Relaxed structures from a DFT study of O on N's site next to S on N's site in BN (F-43m)

They can include metastable forms, forms that only their symmetry keeps from distorting, and reference structures, such as a clean host or a free molecule. Many lattices were held, and may come from another functional. Learned potentials proposed many of the starting structures, and made any amorphous part.

A supercell with the defect (108 B, 106 N, 1 O and 1 S atoms, charge +1, net moment 1 μB), relaxed in HSE06:
216
Lattice="0 10.8294 0 -10.8294 0 0 0 0 10.8294" pbc="T T T"
B -3.632 0.006 0.001
B -8.998 1.838 0
B -5.421 1.809 -0.001
B -1.831 1.85 0.003
B -7.213 3.617 0
B -3.623 3.623 -0.001
B 0 3.623 0
B -0.071 0.368 0.071
N -6.322 0.903 0.9
N -2.747 0.936 0.913
N -9.884 0.988 0.934
N -8.109 2.723 0.902
N -4.527 2.719 0.904
N -0.909 2.73 0.909
N -9.924 4.516 0.904
N -6.315 4.514 0.902
N -2.713 4.519 0.904
N -8.108 6.304 0.902
N -4.52 6.312 0.901
N -0.9 6.316 0.9
N -9.888 8.092 0.895
N -6.316 8.119 0.901
N -2.731 8.099 0.893
N -8.133 9.924 0.884
N -4.518 9.928 0.902
S -0.894 9.951 0.893
B -9.009 0.011 1.804
B -5.423 0.004 1.808
B -7.217 1.812 1.806
B -3.641 1.833 1.813
B -0.003 1.85 1.83
B -9.02 3.619 1.81
B -5.421 3.617 1.807
B -1.812 3.625 1.812
B -10.826 5.412 1.809
B -7.212 5.408 1.807
B -3.615 5.416 1.806
B -8.993 7.191 1.809
B -5.417 7.216 1.806
B -1.804 7.206 1.804
B -7.216 9.019 1.804
B -3.63 9.027 1.809
B -1.941 0.116 1.94
B -10.698 8.905 1.918
N -8.12 0.905 2.708
N -4.526 0.91 2.715
N -0.913 0.936 2.747
N -9.927 2.728 2.726
N -6.32 2.711 2.71
N -2.715 2.719 2.715
N -8.118 4.513 2.71
N -4.515 4.516 2.709
N -0.904 4.519 2.713
N -9.92 6.312 2.71
N -6.315 6.316 2.708
N -2.707 6.32 2.707
N -8.113 8.117 2.709
N -4.515 8.122 2.708
N -0.893 8.099 2.731
N -9.894 9.924 2.735
N -6.322 9.928 2.705
N -2.752 9.936 2.752
B -7.217 0.003 3.614
B -3.643 0.008 3.643
B -0.001 0.006 3.632
B -9.024 1.812 3.616
B -5.422 1.811 3.616
B -1.814 1.833 3.641
B -7.219 3.611 3.613
B -3.616 3.617 3.616
B 0 3.623 3.623
B -9.018 5.41 3.615
B -5.414 5.415 3.612
B -1.806 5.416 3.615
B -10.823 7.198 3.633
B -7.212 7.214 3.613
B -3.611 7.22 3.611
B -8.998 9.021 3.634
B -5.42 9.024 3.613
B -1.809 9.027 3.63
N -9.926 0.904 4.517
N -6.32 0.905 4.515
N -2.716 0.91 4.526
N -8.121 2.708 4.515
N -4.516 2.711 4.516
N -0.904 2.719 4.527
N -9.925 4.515 4.518
N -6.317 4.513 4.513
N -2.71 4.516 4.514
N -8.118 6.315 4.512
N -4.511 6.318 4.511
N -0.901 6.312 4.52
N -9.92 8.118 4.518
N -6.315 8.12 4.512
N -2.708 8.122 4.515
N -8.112 9.927 4.521
N -4.526 9.929 4.526
N -0.903 9.928 4.517
B -9.019 0.001 5.417
B -5.421 0.002 5.42
B -1.808 0.004 5.422
B -7.22 1.807 5.416
B -3.616 1.811 5.422
B 0.001 1.809 5.421
B -9.022 3.609 5.417
B -5.416 3.611 5.416
B -1.808 3.617 5.421
B -10.827 5.41 5.417
B -7.217 5.412 5.414
B -3.612 5.415 5.414
B -9.018 7.213 5.415
B -5.413 7.217 5.413
B -1.806 7.216 5.416
B -10.826 9.021 5.417
B -7.212 9.022 5.416
B -3.614 9.024 5.419
N -8.12 0.902 6.317
N -4.516 0.905 6.32
N -0.901 0.903 6.322
N -9.925 2.706 6.32
N -6.318 2.707 6.318
N -2.71 2.711 6.319
N -8.12 4.509 6.316
N -4.513 4.513 6.316
N -0.902 4.514 6.315
N -9.923 6.31 6.311
N -6.315 6.315 6.315
N -2.708 6.316 6.314
N -8.116 8.117 6.313
N -4.512 8.12 6.315
N -0.901 8.119 6.316
N -9.923 9.925 6.316
N -6.315 9.926 6.315
N -2.706 9.928 6.321
B -10.824 0 7.217
B -7.209 -0.001 7.209
B -3.614 0.003 7.217
B -9.018 1.805 7.219
B -5.416 1.807 7.219
B -1.806 1.812 7.217
B -7.218 3.609 7.218
B -3.613 3.611 7.219
B 0 3.617 7.213
B -9.02 5.409 7.215
B -5.415 5.412 7.216
B -1.807 5.409 7.212
B -10.826 7.202 7.202
B -7.215 7.214 7.214
B -3.613 7.214 7.212
B -9.014 9.015 7.203
B -5.416 9.022 7.211
B -1.805 9.019 7.216
N -9.924 0.891 8.13
N -6.318 0.902 8.12
N -2.709 0.906 8.119
N -8.122 2.706 8.121
N -4.515 2.708 8.121
N -0.902 2.723 8.109
N -9.924 4.513 8.118
N -6.317 4.509 8.119
N -2.711 4.513 8.118
N -8.116 6.31 8.116
N -4.513 6.315 8.118
N -0.902 6.304 8.108
N -9.92 8.096 8.097
N -6.313 8.117 8.115
N -2.71 8.117 8.113
N -8.102 9.922 8.102
N -4.521 9.927 8.111
N -0.884 9.924 8.132
B -5.418 0.001 9.019
B -1.804 0.011 9.009
B -7.219 1.805 9.018
B -3.616 1.812 9.024
B 0 1.838 8.998
B -9.02 3.616 9.02
B -5.417 3.609 9.021
B -1.81 3.619 9.02
B -10.828 5.408 9.017
B -7.215 5.409 9.02
B -3.615 5.41 9.018
B -9.013 7.2 9.013
B -5.415 7.213 9.017
B -1.809 7.191 8.993
B -10.82 8.973 8.968
B -7.204 9.015 9.014
B -3.634 9.021 8.998
B -8.981 10.827 8.981
O -9.791 9.78 9.791
N -8.13 0.891 9.924
N -4.517 0.904 9.925
N -0.934 0.988 9.883
N -9.923 2.72 9.923
N -6.321 2.706 9.925
N -2.726 2.728 9.927
N -8.118 4.513 9.924
N -4.518 4.515 9.925
N -0.904 4.516 9.924
N -9.922 6.31 9.922
N -6.311 6.31 9.923
N -2.711 6.312 9.92
N -8.097 8.096 9.92
N -4.518 8.118 9.92
N -0.895 8.092 9.888
N -6.316 9.925 9.923
N -2.735 9.924 9.894
B -1.918 8.905 10.698
B -7.218 0 10.823
B -9.017 5.408 10.828
B -5.417 5.41 10.827
B -1.809 5.412 10.826
B -10.823 7.195 10.823
B -7.202 7.202 10.826
B -3.633 7.198 10.823
B -8.969 8.973 10.82
B -5.418 9.021 10.826
